With PBE0, we obtain for Ge3Sn (space group P3m1) (remark: doubtful: the step to a band edge, which was taken from another method's bands, may not hold here) a computed band gap of 0.49 eV. Calculations on lead zirconium ruthenium oxide (Pb2ZrRuO6) (space group P4mm) (P = 8 GPa) with r²SCAN yield a volume of 12.8 Å³ per atom. Calculations on MgSiN2 (space group R3m) with PET-MAD-S 1.6 (machine-learned potential) yield a lowest optical phonon at the zone centre (negative if imaginary) of 226.3 cm⁻¹. With GGA-PBE, we obtain for Al2AsSb (space group R3m) ((0001) biaxial strain, ε = -0.75%) a strain normal to the (0001) plane of 0.386 %.